Simulation summary

Task: estimate the RPA@r²SCAN result for Zr2CuAl in P4/mmm (remark: doubtful: it includes the strain energy of another functional's geometry).
Answer: ΔH_f -0.31 eV per atom

Task: estimate the optB88-vdW result for orthorhombic I4Li2Mg in No. 65 (remark: doubtful: it includes the strain energy of another functional's geometry).
Answer: ΔH_f -1.51 eV per atom

Q: What does r2SCAN give for monoclinic Al2S3SeTl2 in No. 12 (remark: doubtful: it includes the strain energy of another functional's geometry)?
A: The ΔH_f is -0.96 eV per atom.

Task: estimate the PET-OMat-S (machine-learned potential) result for In2AlSbAs2 in Imm2.
Answer: ΔH_f -0.22 eV per atom

Task: estimate the r2SCAN result for hexagonal Ni7W in No. 187.
Answer: ΔH_f 0.04 eV per atom

Q: What does RPA@PBEsol give for cubic CuNV3 in No. 221 (remark: doubtful: it includes the strain energy of another functional's geometry)?
A: The ΔH_f is -0.46 eV per atom.

Q: What does optB86b-vdW give for orthorhombic As4Au4Y3 in No. 71 (remark: doubtful: it includes the strain energy of another functional's geometry)?
A: The ΔH_f is -0.66 eV per atom.

Q: What does r2SCAN give for tetragonal Ca4SSb2 in No. 139?
A: The ΔH_f is -1.49 eV per atom.